Simulation summary

- CaYZn4 (space group Immm): r2SCAN meta-GGA (remark: metallic, and in good metals electrons carry most of the heat) B/G 1.66, longitudinal speed of sound 4.56 km/s, shear-wave speed c_s 2.63 km/s, average sound velocity 2.92 km/s, Debye characteristic temperature 318 K, κ_min 0.73 W/m-K
- C10H4N2S4 (space group P21/c): r2SCAN+rVV10 B/G 1.85, longitudinal speed of sound 3.51 km/s, shear-wave speed c_s 1.97 km/s, average sound velocity 2.19 km/s, Debye characteristic temperature 274 K, κ_min 0.73 W/m-K
- CaCu3Co4O12 (space group Im-3): r2SCAN+U (remark: metallic, and in good metals electrons carry most of the heat) B/G 1.80, longitudinal speed of sound 7.79 km/s, shear-wave speed c_s 4.40 km/s, average sound velocity 4.90 km/s, Debye characteristic temperature 703 K, κ_min 2.1 W/m-K
- Ti4NbNi (space group P4/mmm): r2SCAN meta-GGA (remark: metallic, and in good metals electrons carry most of the heat) B/G 3.77, longitudinal speed of sound 5.62 km/s, shear-wave speed c_s 2.49 km/s, average sound velocity 2.81 km/s, Debye characteristic temperature 332 K, κ_min 0.93 W/m-K
- Ba4Au2AsP (space group P2/m): r2SCAN+rVV10 B/G 1.93, longitudinal speed of sound 2.89 km/s, shear-wave speed c_s 1.60 km/s, average sound velocity 1.78 km/s, Debye characteristic temperature 160 K, κ_min 0.31 W/m-K
- Sr8InGa2 (space group C2/m): r2SCAN meta-GGA (remark: metallic, and in good metals electrons carry most of the heat) B/G 1.59, longitudinal speed of sound 3.13 km/s, shear-wave speed c_s 1.83 km/s, average sound velocity 2.03 km/s, Debye characteristic temperature 178 K, κ_min 0.33 W/m-K
- zircon scandium vanadate: r2SCAN meta-GGA B/G 3.49, longitudinal speed of sound 7.76 km/s, shear-wave speed c_s 3.54 km/s, average sound velocity 3.99 km/s, Debye characteristic temperature 522 K, κ_min 1.6 W/m-K
- Y2AuIn (space group P4/mmm): r2SCAN meta-GGA (remark: metallic, and in good metals electrons carry most of the heat) B/G 2.23, longitudinal speed of sound 3.81 km/s, shear-wave speed c_s 2.02 km/s, average sound velocity 2.26 km/s, Debye characteristic temperature 230 K, κ_min 0.51 W/m-K
- ZnScAlO4 (space group Imma): r2SCAN meta-GGA B/G 1.99, longitudinal speed of sound 8.20 km/s, shear-wave speed c_s 4.50 km/s, average sound velocity 5.01 km/s, Debye characteristic temperature 679 K, κ_min 2.0 W/m-K
- AgCuCdSiSe4 (space group I-4): r2SCAN meta-GGA B/G 3.09, longitudinal speed of sound 4.00 km/s, shear-wave speed c_s 1.90 km/s, average sound velocity 2.14 km/s, Debye characteristic temperature 221 K, κ_min 0.52 W/m-K
- Eu2Cu(SO4)2(OH)4 (space group P21/c): r2SCAN meta-GGA B/G 2.21, longitudinal speed of sound 4.85 km/s, shear-wave speed c_s 2.58 km/s, average sound velocity 2.88 km/s, Debye characteristic temperature 385 K, κ_min 1.1 W/m-K
- Au3ScO6 (space group P-1): r2SCAN meta-GGA B/G 3.01, longitudinal speed of sound 4.36 km/s, shear-wave speed c_s 2.09 km/s, average sound velocity 2.35 km/s, Debye characteristic temperature 294 K, κ_min 0.84 W/m-K